Calculated properties

- SmSnF7 (P21/c): r2SCAN meta-GGA separation between the STH level and the top of the valence band 4.50 eV, energy gain upon hole self-trapping 1.99 eV, activation energy for hole hopping 0.591 eV
- Li2MgZrO4 (I-4m2): r²SCAN+rVV10 separation between the STH level and the top of the valence band 2.18 eV, energy gain upon hole self-trapping 0.76 eV
- MoAg2O4 (P-1): r2SCAN meta-GGA separation between the STH level and the top of the valence band 0.48 eV, energy gain upon hole self-trapping 0.184 eV
- CaBaI4 (P2/c): r²SCAN+rVV10 separation between the STH level and the top of the valence band 1.51 eV, energy gain upon hole self-trapping 0.477 eV